Calculated properties

## orthorhombic CaZn2 (space group Imma, #74)
GGA-PBEsol results
density of electronic states g(E) within roughly 0.4 eV on either side of the Fermi level: 0.538 states/eV per atom
temperature of fusion (T_fus): 951.8 K
expt.: melting point 690 °C

## orthorhombic YScAlN3 (space group Imm2, #44)
PET-OMat-S+D3(BJ) (machine-learned potential) results
remark: without LO-TO splitting
highest-frequency Γ mode without LO–TO splitting: 614 cm-1

## orthorhombic GaAlNAs (space group Pmm2, #25), -0.75% [100] uniaxial strain
PW91 results
density of electronic states g(E) within roughly 0.2 eV on either side of the Fermi level: 0.129 states/eV per atom

## triclinic Ge2Sb2Te5 (space group P1, #1)
GGA-PBE results
unit-cell edge length a: 6.148 angstrom
b: 7.438 angstrom
cell length c: 7.491 angstrom
calculated density: 5.898 g/cc
average nearest-neighbor distance ⟨dNN⟩: 2.857 angstrom
expt.: Ge2Sb2Te5 (trigonal, P-3m1): density 6.441 g/cm³ (X-ray density)